At the PBE0-D3(BJ)/SMD//B3LYP-D4 level, HF2⁻-mediated Sn–O bond scission in the SnO2 model cluster Sn(OH)F2-OSn(OH)3 in water (explicit solvation by 3 further H2O, 1 mol dm⁻³ etchant, mechanism in which the metal first coordinates the new ligand) (remark: this method missed its lab check; the metal has fewer neighbors than in many solids, so may react far more easily than its film; the metal may hold too few waters; ωB97M-V's barriers on metals are below measured ones; forms with a further bridge, which can be much lower, were left out) shows a Gibbs energy barrier at 25 °C (largest rise from the reactants or any minimum reached first) of 85.8 kJ/mol and a log10 of the Eyring rate per bond in s⁻¹ (25 °C, 1 mol/L of etchant) of -2.2.
According to binary-encounter-Bethe (BEB) theory on Hartree-Fock orbitals with an ωB97M-V threshold, gaseous TeH(NEt2) (name: (diethylamido)hydridotellurium) (remark: not checked against measurements) has a total electron-impact ionization cross section at 10 eV of 0.629 Å², a total electron-impact ionization cross section at 12 eV of 1.58 Å², a total electron-impact ionization cross section at 15 eV of 3.47 Å², a total electron-impact ionization cross section at 20 eV of 7.44 Å², a total electron-impact ionization cross section at 30 eV of 13.1 Å² and a total electron-impact ionization cross section at 50 eV of 17.5 Å².
At the RPBE on rescaled rev-vdW-DF2 geometries level, the Al-terminated NiAl(100) slab with Zn substituted at one Al site 2.9 Å below the surface (remark: the same calculation in rev-vdW-DF2 missed its lab check on pure metals; the clean slab may be magnetic) shows a substitution energy (Zn taken from solid Zn, Al returned to solid Al) of 0.67 eV.
According to DD-r²SCAN, Si-site Ti next to a vacant N site (Ti_Si–Va_N) in β-Si3N4 (N site in a shell of 3 Si, mean radius 1.73 Å, charge states +1 and 0 with net moments of 0 μB and 1 μB respectively) (remark: such barriers missed their lab check, and real ones can be far lower) has a classical capture barrier from the configuration-coordinate curves (hole capture at charge 0) of 0.72 eV and a Marcus capture barrier (hole capture at charge 0) of 0.67 eV.
At the HSE06 on r²SCAN geometries level, an O atom (bonded to 1 In, 2 Ga and 1 Zn; 2.97 Å from the defect) at an O vacancy holding two H (charge 0; as two H on metals; the missing O was bonded to 1 In, 1 Ga and 1 Zn; nearest metals Ga at 1.7 Å, Zn at 2.1 Å, In at 2.2 Å, Zn at 3.4 Å and Ga at 3.5 Å) in amorphous In-Ga-Zn-O (In:Ga:Zn = 2:1:2) (remark: such values missed their lab check; a learned potential made the glass) shows a quadrupole coupling C_Q of ¹⁷O of -2.50 MHz.
According to a collision-limit estimate on CCSD(T)//PBE0-D3(BJ), the gas-phase reaction Ir(OAc)3 → Ir(OAc)2 + OAc (remark: not checked against measurements; the program warned about an electronic state) has a log10 of an upper bound on the high-pressure rate constant in s⁻¹ (200 °C) of -16.0, a log10 of an upper bound on the high-pressure rate constant in s⁻¹ (300 °C) of -9.7 and a log10 of an upper bound on the high-pressure rate constant in s⁻¹ (400 °C) of -5.2.
At the DD-PBE0 on HSE06 geometries level, a substitutional O atom next to a substitutional O atom (O_C–O_C) in C (space group Fd-3m) (charge -1, spin 1/2, about Cs symmetry, nucleus: C with 3 C at 1.46 to 1.47 Å, 4.36 Å from the atom with the most spin) shows an isotropic ¹³C hyperfine coupling a of 26.7 MHz, an axial ¹³C hyperfine coupling b (A∥ = a + 2b) of 9.56 MHz and a net spin on the atom (in its Voronoi cell) of 0.080 electrons.
At the RPBE//r²SCAN+rVV10 level, the etch step *RuO + *F → RuOF(g) (the Ru is an adatom, and takes F from the terrace) on Ru(10-10) whose terrace holds 4.4 F atoms per nm² (surface unit cell of 0.92 nm²) (remark: not checked against measurements; its electronic state is in doubt; r2SCAN+rVV10's magnetism here may be an artefact; the saddle may be that of another motion) shows an activation barrier of 0.04 eV and a reverse barrier (from the adsorbed products) of -0.06 eV.
At the r²SCAN+rVV10 level, the reaction O-SiMe2(OMe)* + O3 → O-SiMe(OMe)(OOOMe)* (oxidant's insertion; following O-H* + SiMe2(OMe)2 → O-SiMe2(OMe)* + MeOH; the grafted Si is bonded to one O of the surface) on hydroxylated α-cristobalite SiO2(101) with 4.9 single silanols per nm² (surface cell area 1.63 nm²) shows a Bader charge of the reacting Si atom at the transition state of 3.11 e and a Bader charge of the reacting C atom at the transition state of -0.47 e.
At the r²SCAN+rVV10 level, the etch step (*Si)GeI3 + H2O(g) → *SiH + GeI3(OH)(g) (H2O breaking the last Ge-Si back bond) on Si(111) surface with each topmost Si atom bonded to one H atom (1.15 nm² supercell) (remark: its k-points omit Γ, so the gap may be too wide) shows a calculated gap of the thin slab with its surface states (before the step) of 1.41 eV and a calculated gap of the thin slab with its surface states (after the step, with any gaseous product gone) of 1.43 eV.
According to PBE0-D3(BJ)/SMD//B3LYP-D4, Ge-O bond rupture in the SiGe-oxide model cluster Ge(OH)F2-OSiH3 by the F⁻ anion in aqueous media (3 additional explicit water molecules, 1 M etchant, associative mechanism) (remark: this method missed its lab check) has a Gibbs energy barrier at 25 °C (largest rise from the reactants or any minimum reached first) of 39.2 kJ/mol and a log10 of the Eyring rate per bond in s⁻¹ (25 °C, 1 mol/L of etchant) of 5.9.
According to rev-vdW-DF2//r²SCAN+rVV10, the reaction NH3 → NH2* + H* (dissociative adsorption) on bare RuO2(110) (1.18 nm² cell) (remark: r2SCAN+rVV10 missed its lab check on barriers; its electronic state is in doubt; r2SCAN+rVV10's magnetism here may be an artefact) has an activation barrier (from the adsorbed state) of 0.56 eV, a transition-state energy (relative to the separated reactants) of -1.25 eV and a reverse barrier of 0.02 eV.